Computed values

1. S$_{2}$N$_{2}$ (P2$_{1}$/c), (011) face: r2SCAN+rVV10 γ$_{surf}$ 0.17 J m-2
2. orthorhombic MoF$_{6}$, (211) face: r2SCAN+rVV10 γ$_{surf}$ 0.14 J m-2
3. Ba6CeO8 (Fm-3m), (111) surface: r2SCAN γ$_{surf}$ 0.70 J m-2
4. Ta$_{2}$Ti$_{4}$C$_{5}$ (C2/m), (131) face: r2SCAN γ$_{surf}$ 2.12 J m-2